Computed values

1. trigonal WNbSeTe3 (P3m1): HSE12s calculated band gap 0.0 eV
2. tetragonal RbMgSb (P4/nmm): DFT-HSE06 bulk modulus 22 GPa
3. orthorhombic Si2GeSn (Pmm2), (001) biaxial strain, ε = +4.5%: DFT-PBEsol energy relative to the unstrained cell 32.70 meV/atom, mean in-plane stress, positive in tension 4.626 GPa
4. monoclinic Na2Li4Ac2BiSb3 (Cm): DFT-HSE06 mean distance from the Na site to its 12 nearest neighbours 3.183 Å